Calculated properties

We ran HSE06 on r²SCAN+rVV10 geometries on a bilayer of boron phosphide on WSSe (Se-W-S from the bottom) in AbA Bc stacking (site order bottom to top, uppercase = anion, coherently strained layers) (remark: not checked against measurements) and found that its theoretical band gap is 1.3 eV. When the reaction H2O2* → 2 OH* on Co(0001) is calculated with r²SCAN+rVV10//rev-vdW-DF2 (remark: not checked against measurements), the surface reaction energy ΔE, each adsorbate in its own cell is -4.69 eV.